DFT results

* Pd2Si (P-62m), dissolved K, rich limits set by the pure elements or spontaneous vacancies, ignoring other compounds: optB86b-vdW on r2SCAN geometries (remark: the same calculation in r2SCAN missed its lab check; this route is in doubt) Pd-rich equilibrium activation enthalpy of diffusion via V_Pd, with its most stable site as the zero of energy 3.43 eV, activation energy for Pd-vacancy-mediated diffusion at equilibrium under Si-rich conditions, referenced to the most stable site 1.38 eV